Simulation summary

Task: estimate the r²SCAN+U result for FeTi15O32 (I-4m2).
Answer: cell volume per atom 11.4 Å³/atom